Simulation summary

At the HSE06 level, Ca4Bi3SbO14 (C2/m) shows an energy relative to the composition-weighted average of Ca2Bi2O7 and Ca2Sb2O7 in their Imma forms of 9.307 meV/atom.